DFT results

BaCaZr2O6 (space group No. 38), at the lattice parameters of BaSrZr2O6; LDA; harmonic average of the effective mass of holes over crystal directions 1.808 m_0
Li4AgCuP2 (space group R3m); GGA-PBE; harmonic average of the effective mass of holes over crystal directions 0.202 m_0
ZrSi3O8 (space group Fmm2), -2% uniaxial strain along [001]; GGA-PBE (remark: doubtful); harmonic average of the effective mass of holes over crystal directions 2.027 m_0
YSc2In2N5 (space group No. 160); WC; harmonic average of the effective mass of holes over crystal directions 0.418 m_0
Sr2ZnWO6 (space group No. 14), -0.75% uniaxial strain parallel to [010]; GGA-PBEsol (remark: doubtful); harmonic average of the effective mass of holes over crystal directions 0.817 m_0
YSc4GaN6 (space group No. 8), (100) in-plane biaxial strain of -0.5%; GGA-PBEsol; harmonic average of the effective mass of holes over crystal directions 0.453 m_0; strain-induced change in total energy 0.867 meV atom⁻¹; average of the two in-plane principal stresses (tension taken as positive) -2.215 GPa
ScAlN2 (space group No. 12), (010) in-plane biaxial strain of -1.6%; vdW-DF-cx; harmonic average of the effective mass of holes over crystal directions 0.423 m_0
Cd3HgS3Se (space group No. 6), +1.5% uniaxial strain parallel to [001]; PBE+D3; harmonic average of the effective mass of holes over crystal directions 0.213 m_0; strain-induced change in total energy 0.736 meV atom⁻¹; tension-positive uniaxial stress 0.602 GPa
Li6AsPO8 (space group No. 195); LDA; harmonic average of the effective mass of holes over crystal directions 1.880 m_0
AgBi2S3Br (space group No. 11), -1.2% uniaxial strain parallel to [100]; GGA-PBEsol; harmonic average of the effective mass of holes over crystal directions 0.607 m_0; strain-induced change in total energy 0.521 meV atom⁻¹; tension-positive uniaxial stress -0.533 GPa
CO2 (space group C2/c); GGA-PBE (remark: doubtful); harmonic average of the effective mass of holes over crystal directions 2.721 m_0
CdSnSi2O7 (space group No. 5), (001) in-plane biaxial strain of -0.75%; GGA-PBE; harmonic average of the effective mass of holes over crystal directions 1.892 m_0; strain-induced change in total energy 0.988 meV atom⁻¹; average of the two in-plane principal stresses (tension taken as positive) -1.497 GPa